Relaxed structures from a DFT study of an O vacancy near the interface of SiO2 on Si0.75Ge0.25(110) strained to Si

They can include metastable forms and reference structures, such as a clean host or a free molecule. Learned potentials proposed many of the starting structures, and made any amorphous part.

A periodic cell (Ge24H6O72Si128, charge -2), relaxed in r2SCAN:
230
Lattice="10.8886 0 0 0 11.5491 0 -0.1192 0.8476 31.2664" pbc="T T T"
Si 1.517 4.097 0.538
Si 1.516 0.337 0.615
Si 7.949 2.171 0.637
Si 7.976 6.087 0.627
Si 1.471 7.912 0.636
Si 2.863 6.042 0.684
Si 2.74 9.89 0.706
Si 2.921 2.215 0.779
Si 6.694 4.142 0.832
Si 6.725 8.048 0.831
Si 8.094 9.95 0.796
Si 6.646 0.225 0.859
Si 0.026 4.121 2.449
Si 0.015 0.306 2.496
Si 9.502 2.204 2.46
Si 9.502 6.027 2.46
Ge 0.025 7.954 2.561
Si 9.546 9.927 2.619
Si 4.029 6.055 2.716
Si 3.997 9.911 2.697
Si 5.359 0.253 2.787
Si 4.056 2.187 2.795
Ge 5.41 4.131 2.805
Ge 5.406 8.001 2.786
Si 1.239 0.27 4.539
Si 8.166 2.192 4.471
Si 1.285 4.159 4.493
Si 8.207 6.043 4.493
Si 6.789 0.289 4.625
Ge 2.616 2.199 4.65
Si 2.67 6.046 4.611
Si 1.299 7.942 4.611
Ge 2.648 9.901 4.638
Ge 8.189 9.901 4.605
Si 6.86 4.129 4.656
Si 6.826 7.942 4.672
Si 10.85 0.238 6.511
Ge 9.463 2.164 6.494
Ge -0.018 4.145 6.505
Si 4.075 6.035 6.516
Si 9.493 6.081 6.47
Si 5.458 0.251 6.57
Ge 4.072 2.202 6.603
Si 5.47 4.138 6.551
Si 5.432 7.963 6.573
Si 10.862 7.973 6.552
Si 4.08 9.892 6.57
Si 9.508 9.883 6.589
Ge 8.121 6.05 8.43
Ge 1.333 0.254 8.481
Si 6.783 0.257 8.506
Si 2.695 2.207 8.546
Si 8.123 2.179 8.488
Si 1.326 4.094 8.503
Si 6.768 4.091 8.488
Ge 2.71 6.038 8.491
Si 1.33 7.987 8.486
Si 6.739 7.993 8.532
Si 2.734 9.864 8.508
Si 8.138 9.886 8.508
Si 9.475 2.173 10.425
Si -0.021 4.069 10.44
Ge 9.535 6.046 10.412
Si 0.007 8.006 10.443
Si 9.493 9.884 10.434
Si 10.839 11.803 10.448
Si 3.999 2.187 10.484
Ge 5.409 4.108 10.45
Si 4.06 6.066 10.457
Si 5.417 7.967 10.488
Si 4.026 9.849 10.481
Ge 5.399 11.802 10.465
Si 2.656 2.168 12.413
Si 8.136 2.173 12.373
Si 1.291 4.08 12.402
Si 6.773 4.068 12.396
Ge 2.658 6.037 12.387
Ge 8.129 6.029 12.397
Si 1.296 8.001 12.421
Si 6.729 7.958 12.445
Si 2.695 9.885 12.429
Ge 8.14 9.877 12.416
Si 1.321 11.786 12.374
Si 6.761 11.828 12.432
Si 4.009 2.167 14.337
Si 5.409 4.04 14.295
Si 9.519 6.035 14.326
Ge 9.468 2.197 14.362
Si -0.014 4.118 14.366
Ge 4.059 6.016 14.386
Si -0.033 7.951 14.374
Si 5.401 7.987 14.4
Si 9.479 9.843 14.4
Si 4.043 9.892 14.386
Ge -0.007 11.776 14.367
Si 5.395 11.824 14.354
Si 6.743 4.042 16.197
Ge 8.061 6.019 16.203
Si 2.703 2.183 16.296
Si 1.295 4.084 16.338
Si 2.71 9.901 16.346
Si 8.046 9.887 16.272
Si 1.361 11.806 16.331
Si 6.756 11.831 16.272
Si 2.704 5.952 16.355
Ge 1.333 7.936 16.372
Si 6.67 7.985 16.386
Ge 8.229 2.178 16.468
Si 9.431 9.989 18.145
Si 4.102 2.16 18.204
Si 5.517 4.023 18.172
Si 9.385 5.97 18.152
Si 10.643 7.959 18.2
Si 5.428 11.769 18.211
Si -0.05 11.869 18.204
Si 10.8 4.065 18.271
Si 4.086 5.906 18.276
Si 5.251 7.942 18.357
Si 3.972 9.951 18.351
Si 9.427 2.163 18.583
O 6.706 3.867 19.299
H 3.212 2.179 19.406
O 8.283 6.042 19.363
O 8.548 10.133 19.549
O 0.931 4.298 19.581
O 3.094 5.852 19.591
O 0.86 11.594 19.58
O 6.392 11.707 19.551
O 3.103 10.234 19.747
O 6.094 7.893 19.784
Si 7.275 5.089 20.305
Si 1.845 5.306 20.446
Si 7.458 10.901 20.448
Si 0.251 7.934 20.478
Si 1.742 10.65 20.538
O 1.011 6.583 20.989
O 1.02 9.276 20.999
H 9.819 7.962 21.135
O 8.496 4.313 21.228
Si 6.14 8.287 21.334
O 6.724 9.793 21.383
O 8.119 11.947 21.496
O 2.4 4.518 21.743
O 1.939 11.453 21.937
O 4.659 8.309 22.019
O 7.007 7.346 22.352
O 4.908 4.004 22.529
O 3.095 2.101 22.592
Si 3.326 3.696 22.737
Si 8.794 4.681 22.754
O 6.586 2.052 22.943
Si 7.7 0.893 22.967
O 9.232 6.245 23.01
Si 2.065 0.983 23.126
O 9.993 3.781 23.365
Si 6.108 3.485 23.496
Si 8.146 7.34 23.503
O 0.689 1.702 23.595
O 7.407 4.435 23.609
Si 4.489 8.393 23.62
O 8.473 8.934 23.734
O 9.009 1.363 23.768
O 7.046 11.234 23.796
O 3.23 9.312 24.004
Si 10.21 2.369 24.114
O 4.172 6.909 24.22
H 0.361 9.647 24.232
O 2.961 4.05 24.291
O 5.839 9.003 24.298
Si 7.256 9.786 24.429
O 2.628 11.782 24.458
O 5.433 3.377 24.988
O 7.827 6.877 25.048
O 0.826 9.875 25.04
Si 2.396 10.271 25.001
Si 3.977 3.833 25.539
O 10.155 2.608 25.733
Si 3.638 6.724 25.74
O 2.034 6.96 25.834
O 7.604 10.017 25.997
O 10.295 7.15 26.117
O 9.037 4.901 26.34
O 4.05 5.264 26.307
Si 8.811 6.499 26.275
H 6.571 0.756 26.519
O 3.397 2.694 26.523
O 2.913 10.092 26.533
O 4.375 7.873 26.596
Si 9.486 3.467 26.926
Si 0.822 7.077 26.892
Si 6.762 10.948 27.03
Si 4.08 9.289 27.315
O 5.348 10.254 27.305
O 8.173 2.8 27.625
O 8.143 7.068 27.634
O 1.428 1.348 27.762
Si 2.711 2.316 27.921
O 0.904 5.819 27.893
O 1.025 8.352 27.855
O 10.518 3.62 28.171
O 7.517 10.993 28.461
O 9.918 12.087 28.547
O 2.222 3.675 28.662
O 9.706 9.489 28.703
Si 0.832 4.499 28.79
O 3.764 1.508 28.855
O 7.408 4.962 28.914
O 3.827 8.866 28.866
Si 0.597 12.167 28.939
Si 7.49 3.363 28.984
Si 7.437 6.563 28.986
Si 0.384 9.224 29.03
O 5.965 2.849 29.079
O 5.923 7.143 29.081
O 1.153 10.652 29.104
Si 8.974 10.882 29.094
Si 4.828 2.085 29.924
Si 4.769 7.985 29.854
O 8.338 2.926 30.309
O 8.326 6.995 30.286
O 0.726 1.371 30.37
O 0.586 4.863 30.35
O 0.504 8.547 30.493
O 3.805 6.97 30.672
O 8.902 10.956 30.704
O 5.531 0.92 30.793
O 5.526 9.009 30.849
H 3.568 10.756 30.834
O 4.021 3.077 30.916
H 5.611 5.033 30.973

A periodic cell (Ge24H6O72Si128, charge +1, net moment 1 μB), relaxed in r2SCAN:
230
Lattice="10.8886 0 0 0 11.5491 0 -0.1192 0.8476 31.2664" pbc="T T T"
Si 1.52 4.106 0.538
Si 1.502 0.335 0.602
Si 7.938 2.177 0.642
Si 7.98 6.097 0.599
Si 1.473 7.914 0.643
Si 2.873 6.049 0.672
Si 2.737 9.894 0.699
Si 2.909 2.213 0.773
Si 6.69 4.157 0.825
Si 6.723 8.055 0.823
Si 8.085 9.958 0.788
Si 6.636 0.233 0.862
Si 0.025 4.139 2.448
Si 0.011 0.319 2.495
Si 9.499 2.223 2.462
Si 9.497 6.046 2.451
Ge 0.022 7.967 2.563
Si 9.543 9.944 2.611
Si 4.032 6.071 2.711
Si 3.99 9.925 2.693
Si 5.351 0.264 2.791
Si 4.05 2.204 2.791
Ge 5.412 4.143 2.803
Ge 5.407 8.012 2.783
Si 1.235 0.296 4.538
Si 8.163 2.213 4.471
Si 1.281 4.187 4.486
Si 8.203 6.064 4.484
Si 6.783 0.314 4.626
Ge 2.614 2.22 4.647
Si 2.67 6.068 4.603
Si 1.294 7.968 4.609
Ge 2.647 9.919 4.638
Ge 8.188 9.923 4.596
Si 6.854 4.156 4.661
Si 6.821 7.972 4.671
Si 10.849 0.266 6.512
Ge 9.458 2.2 6.493
Ge -0.022 4.172 6.496
Si 4.071 6.072 6.513
Si 9.488 6.118 6.465
Si 5.454 0.281 6.569
Ge 4.065 2.237 6.599
Si 5.465 4.168 6.557
Si 5.43 7.995 6.574
Si 10.861 8.002 6.553
Si 4.071 9.929 6.573
Si 9.503 9.918 6.584
Ge 8.117 6.088 8.426
Ge 1.326 0.303 8.487
Si 6.777 0.3 8.504
Si 2.694 2.246 8.543
Si 8.12 2.216 8.49
Si 1.319 4.142 8.491
Si 6.762 4.136 8.499
Ge 2.71 6.076 8.486
Si 1.323 8.03 8.491
Si 6.734 8.04 8.534
Si 2.728 9.903 8.514
Si 8.138 9.924 8.506
Si 9.469 2.225 10.43
Si -0.026 4.117 10.424
Ge 9.522 6.101 10.413
Si 0.004 8.05 10.447
Si 9.493 9.937 10.432
Ge 5.399 0.296 10.466
Si 10.839 0.301 10.462
Si 3.995 2.238 10.484
Ge 5.407 4.153 10.467
Si 4.058 6.122 10.451
Si 5.416 8.019 10.492
Si 4.014 9.905 10.49
Si 2.66 2.221 12.414
Si 8.122 2.228 12.376
Si 1.294 4.141 12.372
Si 6.761 4.135 12.428
Ge 2.658 6.098 12.378
Ge 8.116 6.09 12.401
Si 1.288 8.061 12.428
Si 2.687 9.941 12.443
Ge 8.15 9.931 12.412
Si 1.314 11.85 12.394
Si 6.759 11.876 12.431
Si 6.718 8.037 12.457
Si 4.027 2.211 14.328
Ge 9.486 2.265 14.338
Si 5.391 4.114 14.334
Si -0.01 4.189 14.325
Si 9.507 6.107 14.329
Ge 4.069 6.11 14.366
Si -0.034 8.01 14.384
Si 5.393 8.08 14.416
Si 9.473 9.906 14.405
Si 3.997 9.977 14.423
Ge -0.007 11.828 14.398
Si 5.402 11.87 14.352
Si 1.435 4.129 16.184
Ge 8.044 6.109 16.21
Si 2.756 2.2 16.294
Si 6.698 4.153 16.262
Si 2.739 6.039 16.332
Si 8.055 9.962 16.28
Si 6.729 11.884 16.293
Ge 8.159 2.27 16.374
Ge 1.31 7.993 16.395
Si 6.661 8.075 16.404
Si 2.665 9.977 16.41
Si 1.295 11.913 16.412
Si 0.143 4.239 18.084
Si 9.497 6.01 18.057
Si 4.091 2.2 18.245
Si 9.383 10.04 18.192
Si 5.417 11.809 18.245
Si 5.499 4.07 18.281
Si 4.071 5.968 18.282
Si 10.645 8.04 18.253
Si 9.508 2.475 18.386
Si 5.261 7.969 18.38
Si 3.958 9.992 18.405
Si 10.77 11.936 18.359
H 3.168 2.208 19.419
O 8.596 5.506 19.356
O 6.584 3.851 19.524
O 1.022 4.39 19.485
O 3.123 5.979 19.624
O 8.475 10.085 19.568
O 6.419 11.759 19.553
O 0.803 11.659 19.691
Si 8.193 3.969 19.782
O 6.098 7.719 19.792
O 3.057 10.295 19.76
Si 1.884 5.366 20.455
Si 0.233 7.957 20.536
Si 7.4 10.868 20.48
Si 1.722 10.681 20.611
O 0.991 6.595 21.004
O 1.003 9.297 21.019
H 9.789 7.972 21.161
O 8.596 3.864 21.338
Si 6.086 8.207 21.33
O 6.617 9.739 21.331
O 8.098 11.906 21.502
O 2.418 4.523 21.71
O 4.6 8.231 21.99
O 1.963 11.453 21.992
O 6.951 7.201 22.271
O 4.908 3.969 22.498
O 3.063 2.108 22.594
Si 3.319 3.695 22.737
Si 8.806 4.536 22.797
O 9.176 6.123 22.831
Si 7.692 0.836 22.997
O 6.54 1.961 22.964
Si 2.076 0.979 23.189
Si 8.114 7.211 23.416
Si 6.069 3.409 23.494
O 10.015 3.762 23.52
O 7.376 4.358 23.555
Si 4.443 8.342 23.602
O 8.431 8.805 23.632
O 0.69 1.667 23.655
O 8.995 1.355 23.762
O 7.08 11.134 23.779
O 3.212 9.29 23.994
Si 10.213 2.305 24.201
O 4.121 6.865 24.206
O 5.832 8.914 24.225
O 2.954 4.062 24.281
Si 7.259 9.669 24.39
O 2.691 11.79 24.497
H 0.385 9.207 24.799
O 0.792 10.074 24.85
O 5.399 3.341 24.979
O 7.878 6.746 24.971
Si 2.391 10.272 24.988
Si 3.951 3.817 25.545
Si 3.627 6.702 25.746
O 10.139 2.497 25.814
O 2.023 6.954 25.853
O 7.61 9.871 25.958
O 10.304 7.135 26.098
Si 8.831 6.44 26.248
O 9.092 4.85 26.349
O 4.04 5.244 26.314
H 6.711 12.227 26.419
O 3.355 2.684 26.519
O 2.873 10.027 26.521
O 4.39 7.853 26.573
Si 0.813 7.028 26.918
Si 9.483 3.411 26.974
Si 6.797 10.872 26.961
O 5.33 10.274 27.189
Si 4.088 9.278 27.279
O 8.143 2.783 27.645
O 8.129 7.027 27.583
O 1.419 1.314 27.767
Si 2.695 2.288 27.927
O 0.875 5.754 27.884
O 1.007 8.301 27.882
O 10.499 3.561 28.23
O 7.506 10.904 28.416
O 9.9 12.047 28.531
O 2.208 3.637 28.691
O 9.695 9.446 28.719
Si 0.816 4.454 28.814
O 3.86 8.886 28.84
O 3.76 1.489 28.855
O 7.407 4.96 28.932
Si 0.576 12.135 28.935
Si 7.472 3.361 28.999
Si 7.441 6.561 28.962
Si 0.371 9.193 29.048
O 5.946 2.858 29.095
O 5.933 7.153 29.071
O 1.137 10.622 29.117
Si 8.954 10.842 29.076
Si 4.779 7.996 29.836
Si 4.815 2.076 29.924
O 8.325 2.923 30.324
O 8.33 7.009 30.262
O 0.696 1.345 30.369
O 0.578 4.861 30.366
O 0.494 8.527 30.518
O 3.803 6.99 30.657
O 8.866 10.955 30.686
O 5.526 0.917 30.801
O 5.524 9.015 30.849
H 3.574 10.761 30.836
O 4.012 3.066 30.925
H 5.588 5.036 30.983

A periodic cell (Ge24H6O72Si128, charge +1, net moment 1 μB), relaxed in r2SCAN:
230
Lattice="10.8886 0 0 0 11.5491 0 -0.1192 0.8476 31.2664" pbc="T T T"
Si 1.509 4.109 0.546
Si 1.485 0.337 0.62
Si 7.929 2.179 0.639
Si 7.971 6.093 0.61
Si 2.866 6.058 0.669
Si 1.469 7.914 0.673
Si 2.725 9.9 0.717
Si 2.895 2.217 0.78
Si 6.681 4.155 0.837
Si 6.712 8.047 0.841
Si 8.065 9.949 0.802
Si 6.632 0.234 0.866
Si 0 0.334 2.514
Si 9.49 2.234 2.467
Si 0.018 4.151 2.463
Si 9.488 6.051 2.465
Ge 0.006 7.979 2.58
Si 9.536 9.955 2.618
Si 4.026 6.066 2.71
Si 3.986 9.931 2.707
Si 5.345 0.274 2.797
Si 4.04 2.206 2.799
Ge 5.404 4.146 2.819
Ge 5.39 8.015 2.792
Si 8.155 2.23 4.486
Si 1.276 4.194 4.507
Si 8.192 6.077 4.505
Si 1.231 0.308 4.557
Si 6.777 0.327 4.637
Si 2.661 6.08 4.608
Si 1.29 7.978 4.622
Ge 2.636 9.937 4.648
Ge 8.176 9.94 4.606
Ge 2.608 2.236 4.663
Si 6.847 4.163 4.679
Si 6.815 7.981 4.676
Si 10.84 0.29 6.529
Ge 9.454 2.214 6.509
Ge 10.857 4.194 6.519
Si 4.067 6.087 6.519
Si 9.483 6.13 6.486
Si 5.445 0.304 6.583
Ge 4.061 2.254 6.621
Si 5.457 4.189 6.583
Si 5.422 8.016 6.579
Si 10.85 8.023 6.566
Si 4.068 9.944 6.58
Si 9.499 9.935 6.593
Ge 1.326 0.323 8.501
Si 6.773 0.321 8.52
Si 8.11 2.244 8.505
Si 1.316 4.16 8.515
Si 6.757 4.156 8.53
Ge 2.7 6.102 8.493
Ge 8.11 6.114 8.453
Si 1.318 8.05 8.499
Si 6.733 8.059 8.538
Si 2.719 9.929 8.52
Si 8.13 9.953 8.517
Si 2.686 2.276 8.57
Si 9.466 2.253 10.444
Ge 9.526 6.122 10.439
Si 9.489 9.968 10.443
Ge 5.383 0.333 10.478
Si 10.835 0.339 10.474
Si 3.99 2.269 10.517
Si -0.03 4.145 10.455
Ge 5.402 4.187 10.509
Si 4.055 6.143 10.454
Si 5.408 8.048 10.491
Si -0.005 8.084 10.458
Si 4.014 9.928 10.491
Si 1.32 0.342 12.404
Si 6.739 0.373 12.446
Si 8.109 2.265 12.386
Si 1.288 4.164 12.414
Ge 2.648 6.125 12.377
Ge 8.12 6.119 12.435
Si 1.289 8.091 12.433
Si 6.726 8.055 12.444
Si 2.683 9.979 12.44
Ge 8.128 9.983 12.417
Si 2.666 2.266 12.465
Si 6.759 4.166 12.482
Si 4.015 2.28 14.413
Ge 9.463 2.299 14.355
Si -0.029 4.212 14.374
Si 5.417 4.155 14.428
Ge 4.051 6.117 14.368
Si 9.515 6.138 14.369
Si 5.387 8.09 14.381
Si 10.826 8.071 14.37
Si 4.037 10.006 14.388
Si 9.468 9.964 14.396
Ge 0.003 11.888 14.41
Si 5.393 11.931 14.384
Si 1.291 4.168 16.329
Si 2.606 6.086 16.257
Ge 8.079 6.141 16.279
Ge 1.315 8.087 16.337
Si 6.673 8.095 16.345
Si 8.059 9.987 16.278
Si 6.734 11.91 16.321
Si 2.771 2.318 16.422
Ge 8.157 2.286 16.43
Si 6.723 4.205 16.405
Si 2.726 10.015 16.357
Si 1.393 11.944 16.377
Si 3.887 6.122 18.171
Si 9.472 6.154 18.183
Si 5.207 8.039 18.229
Si 9.426 10.009 18.156
Si 9.622 2.265 18.33
Si -0.016 4.247 18.314
Si 10.758 8.079 18.25
Si -0.007 11.835 18.265
Si 5.448 11.893 18.286
Si 4.188 2.346 18.387
Si 5.427 4.388 18.383
Si 3.99 10.076 18.356
H 3.263 2.284 19.559
O 0.984 4.363 19.636
O 2.982 6.122 19.552
O 8.523 6.298 19.558
O 6.06 7.681 19.648
O 8.54 10.085 19.557
O 0.86 11.58 19.645
O 6.414 11.697 19.619
O 6.285 4.823 19.785
O 3.134 10.256 19.764
Si 1.881 5.411 20.492
Si 7.525 5.519 20.512
Si 7.445 10.809 20.474
Si 0.283 7.981 20.56
Si 1.791 10.655 20.587
O 0.955 6.591 21.097
O 1.108 9.276 21.072
Si 6.119 8.115 21.175
H 9.841 8.054 21.192
O 8.307 4.374 21.328
O 6.694 9.6 21.299
O 8.11 11.806 21.558
O 2.599 4.627 21.702
O 7.169 6.848 21.831
O 2.033 11.469 21.943
O 4.73 7.975 21.969
O 3.056 2.145 22.554
O 5.01 3.908 22.578
Si 3.391 3.71 22.741
Si 8.795 4.463 22.871
O 9.326 6.012 23.015
Si 7.709 0.692 23.061
O 6.653 1.907 23.085
Si 2.136 0.963 23.156
O 9.94 3.443 23.263
Si 8.208 7.096 23.394
O 8.385 8.696 23.404
Si 6.117 3.328 23.621
Si 4.483 8.181 23.567
O 0.732 1.556 23.703
O 7.426 4.293 23.732
O 6.97 10.983 23.732
O 9.04 1.052 23.882
O 3.363 9.265 23.901
O 5.933 8.626 24.143
Si 10.208 2.121 24.189
O 4.059 6.752 24.194
O 2.992 4.038 24.283
Si 7.265 9.524 24.313
O 2.817 11.756 24.42
O 0.912 10.024 24.679
H 0.515 9.155 24.766
O 7.87 6.768 24.949
Si 2.501 10.237 24.891
O 5.396 3.259 25.071
Si 3.931 3.76 25.585
O 10.105 2.521 25.754
Si 3.595 6.634 25.755
O 7.705 9.723 25.85
O 1.998 6.911 25.853
O 10.287 7.15 26.104
O 9.085 4.851 26.298
O 4.016 5.19 26.346
Si 8.821 6.442 26.257
H 6.906 12.11 26.307
O 2.918 9.974 26.434
O 3.288 2.631 26.519
O 4.395 7.793 26.528
Si 9.459 3.411 26.949
Si 0.799 7.023 26.934
Si 6.897 10.755 26.855
O 5.396 10.208 26.965
Si 4.142 9.245 27.204
O 8.119 2.784 27.614
O 8.097 7.02 27.571
O 1.37 1.301 27.787
O 0.829 5.752 27.896
O 1.04 8.301 27.875
Si 2.652 2.264 27.952
O 10.479 3.556 28.196
O 7.523 10.754 28.339
O 9.869 11.996 28.532
O 2.177 3.634 28.682
O 9.719 9.391 28.715
Si 0.784 4.444 28.825
O 3.941 8.937 28.776
O 3.733 1.479 28.865
O 7.389 4.95 28.891
Si 7.446 3.35 28.986
Si 7.422 6.548 28.968
Si 0.539 12.114 28.962
O 5.919 2.846 29.065
O 5.919 7.146 29.06
Si 0.396 9.172 29.063
O 1.135 10.612 29.121
Si 8.944 10.768 29.071
Si 4.783 8.019 29.827
Si 4.798 2.074 29.928
O 8.3 2.919 30.304
O 8.316 6.989 30.259
O 0.651 1.329 30.387
O 0.548 4.843 30.371
O 0.517 8.507 30.525
O 3.757 7.043 30.616
O 8.81 10.898 30.665
O 5.525 0.921 30.794
O 5.534 9.022 30.841
H 3.553 10.756 30.845
O 3.995 3.069 30.918
H 5.58 5.051 30.99

A periodic cell (Ge24H6O72Si128, charge +2), relaxed in r2SCAN:
230
Lattice="10.8886 0 0 0 11.5491 0 -0.1192 0.8476 31.2664" pbc="T T T"
Si 1.519 4.102 0.529
Si 1.502 0.334 0.59
Si 7.939 2.173 0.633
Si 7.982 6.094 0.592
Si 1.472 7.912 0.633
Si 2.876 6.043 0.663
Si 2.739 9.89 0.689
Si 2.913 2.209 0.764
Si 6.69 4.156 0.817
Si 6.722 8.056 0.816
Si 8.088 9.957 0.779
Si 6.633 0.231 0.856
Si 0.028 4.135 2.441
Si 9.497 6.046 2.446
Si 0.015 0.315 2.488
Si 9.498 2.223 2.455
Ge 0.025 7.964 2.557
Si 9.543 9.945 2.605
Si 4.032 6.072 2.705
Si 3.986 9.925 2.686
Si 5.352 0.259 2.788
Si 4.047 2.205 2.786
Ge 5.417 4.137 2.796
Ge 5.411 8.008 2.78
Si 1.233 0.298 4.531
Si 8.164 2.209 4.462
Si 1.28 4.189 4.478
Si 8.205 6.061 4.477
Si 6.781 0.315 4.623
Ge 2.616 2.215 4.644
Si 2.673 6.065 4.597
Si 1.292 7.97 4.603
Ge 2.65 9.914 4.635
Ge 8.192 9.919 4.591
Si 6.852 4.158 4.658
Si 6.819 7.974 4.67
Si 10.851 0.261 6.508
Ge 9.456 2.203 6.487
Ge -0.02 4.167 6.49
Si 4.068 6.075 6.511
Si 9.486 6.121 6.461
Si 5.455 0.278 6.567
Ge 4.063 2.239 6.596
Si 5.465 4.165 6.554
Si -0.026 7.998 6.55
Si 5.432 7.991 6.574
Si 4.069 9.932 6.572
Si 9.5 9.92 6.582
Ge 8.12 6.084 8.423
Ge 1.321 0.308 8.486
Si 6.775 0.303 8.504
Si 2.695 2.243 8.542
Si 8.123 2.212 8.488
Si 1.316 4.146 8.488
Si 6.76 4.139 8.496
Ge 2.71 6.075 8.483
Si 1.319 8.034 8.492
Si 6.732 8.044 8.536
Si 2.727 9.901 8.513
Si 8.14 9.922 8.506
Si 9.466 2.229 10.431
Si -0.025 4.114 10.423
Ge 9.518 6.105 10.415
Si 0.004 8.047 10.45
Si 9.489 9.941 10.437
Ge 5.4 0.293 10.467
Si 10.84 0.299 10.465
Si 3.991 2.242 10.485
Ge 5.408 4.15 10.466
Si 4.054 6.126 10.451
Si 5.416 8.017 10.494
Si 4.008 9.912 10.493
Si 2.661 2.219 12.418
Si 8.122 2.228 12.378
Si 1.292 4.146 12.372
Si 6.756 4.141 12.43
Ge 2.66 6.096 12.379
Ge 8.114 6.09 12.4
Si 1.286 8.065 12.432
Si 2.687 9.94 12.45
Ge 8.148 9.932 12.416
Si 1.309 11.855 12.399
Si 6.753 11.883 12.436
Si 6.714 8.042 12.461
Si 4.021 2.215 14.336
Ge 9.48 2.271 14.343
Si 5.39 4.111 14.339
Si -0.01 4.188 14.327
Si 9.502 6.112 14.331
Ge 4.066 6.114 14.371
Si -0.034 8.009 14.387
Si 5.395 8.078 14.421
Si 9.469 9.911 14.411
Si 3.994 9.98 14.43
Ge -0.009 11.828 14.406
Si 5.401 11.869 14.36
Si 1.43 4.132 16.188
Ge 8.043 6.109 16.211
Si 2.753 2.2 16.305
Si 6.694 4.156 16.267
Si 2.737 6.038 16.335
Si 8.056 9.961 16.286
Si 6.726 11.887 16.299
Ge 8.159 2.27 16.382
Ge 1.305 7.997 16.401
Si 6.659 8.078 16.411
Si 2.663 9.977 16.415
Si 1.29 11.916 16.419
Si 0.141 4.237 18.092
Si 9.496 6.013 18.061
Si 9.382 10.04 18.202
Si 4.088 2.2 18.255
Si 5.498 4.069 18.29
Si 4.067 5.97 18.288
Si 10.646 8.04 18.26
Si 5.417 11.808 18.254
Si 9.505 2.475 18.395
Si 5.26 7.968 18.388
Si 3.955 9.991 18.412
Si 10.768 11.936 18.37
H 3.164 2.205 19.427
O 8.588 5.509 19.351
O 6.583 3.852 19.528
O 1.022 4.391 19.487
O 3.117 5.982 19.623
O 8.471 10.08 19.57
O 6.424 11.759 19.552
O 0.806 11.66 19.694
Si 8.19 3.974 19.791
O 6.098 7.721 19.794
O 3.051 10.29 19.761
Si 1.884 5.365 20.463
Si 0.231 7.957 20.548
Si 7.4 10.867 20.488
Si 1.722 10.682 20.62
O 0.988 6.593 21.008
O 0.998 9.299 21.022
H 9.78 7.97 21.158
O 8.604 3.87 21.34
Si 6.083 8.207 21.336
O 6.61 9.741 21.331
O 8.103 11.906 21.501
O 2.424 4.521 21.711
O 4.596 8.229 21.988
O 1.969 11.454 21.995
O 6.952 7.201 22.27
O 4.915 3.972 22.498
O 3.074 2.108 22.591
Si 3.328 3.695 22.74
Si 8.813 4.54 22.803
O 9.18 6.128 22.832
Si 7.699 0.839 22.999
O 6.548 1.965 22.959
Si 2.086 0.982 23.192
Si 8.114 7.213 23.418
Si 6.076 3.41 23.495
O 10.024 3.767 23.52
O 7.383 4.359 23.556
Si 4.439 8.343 23.603
O 8.429 8.807 23.632
O 0.701 1.673 23.654
O 9.006 1.358 23.755
O 7.087 11.138 23.781
O 3.205 9.288 23.993
Si 10.223 2.307 24.198
O 4.125 6.865 24.207
O 5.829 8.921 24.218
O 2.96 4.061 24.281
Si 7.257 9.672 24.39
O 2.699 11.791 24.498
H 0.371 9.226 24.815
O 0.789 10.088 24.847
O 5.405 3.339 24.979
O 7.877 6.747 24.971
Si 2.389 10.274 24.987
Si 3.958 3.817 25.545
Si 3.633 6.7 25.746
O 10.145 2.495 25.811
O 2.028 6.95 25.853
O 7.603 9.87 25.96
O 10.306 7.132 26.095
Si 8.833 6.438 26.244
O 9.092 4.848 26.347
O 4.047 5.243 26.315
H 6.709 12.23 26.421
O 3.361 2.684 26.52
O 2.868 10.025 26.521
O 4.394 7.853 26.574
Si 0.816 7.024 26.913
Si 9.485 3.409 26.967
Si 6.791 10.874 26.961
O 5.324 10.28 27.194
Si 4.085 9.279 27.275
O 8.145 2.781 27.641
O 8.133 7.024 27.581
O 1.421 1.31 27.764
Si 2.696 2.286 27.923
O 0.876 5.754 27.886
O 1.006 8.3 27.878
O 10.498 3.557 28.228
O 7.502 10.902 28.418
O 9.9 12.044 28.524
O 2.207 3.632 28.695
O 9.692 9.442 28.722
Si 0.816 4.45 28.808
O 3.857 8.884 28.839
O 3.758 1.486 28.857
O 7.41 4.958 28.942
Si 0.575 12.131 28.927
Si 7.476 3.359 28.993
Si 7.443 6.559 28.956
Si 0.37 9.189 29.042
O 5.952 2.853 29.097
O 5.936 7.15 29.072
O 1.134 10.619 29.122
Si 8.952 10.842 29.069
Si 4.778 7.994 29.827
Si 4.817 2.072 29.918
O 8.328 2.92 30.322
O 8.331 7.012 30.261
O 0.693 1.342 30.365
O 0.575 4.855 30.364
O 0.495 8.519 30.514
O 3.804 6.986 30.654
O 8.868 10.961 30.682
O 5.522 0.911 30.801
H 3.581 10.76 30.83
O 4.021 3.064 30.926
O 5.519 9.009 30.85
H 5.585 5.032 30.979
